DFT results

DFT-r2SCAN run on WCrCo6 (space group Pmm2) (remark: doubtful) finished: volume per atom = 11.3 Å³ per atom
MACE-MPA-0 (machine-learned potential) run on In2CoNiSb2 (space group R3m) finished: volume per atom = 20.3 Å³ per atom
HSEsol run on Ag3TlGa2Se6 (silver thallium gallium selenide) (space group I-4) finished: volume per atom = 25.4 Å³ per atom
HSE12s run on CaCoGe (calcium cobalt germanide) (space group P4/nmm) finished: volume per atom = 18.9 Å³ per atom